Calculated properties

Within rev-vdW-DF2, subsurface interstitial P under the Al-terminated γ-TiAl(110) surface (indices of the four-atom cell, 1.5 P atoms/nm², most stable site up to 2.15 Å deep) is found to have a P z-coordinate relative to the top atoms of the clean slab (positive towards vacuum) of -2.34 Å, a distance between P and the closest Ti atom of 2.30 Å, a distance between P and the closest Al atom of 2.30 Å and a Bader effective charge of P of -2.19 e.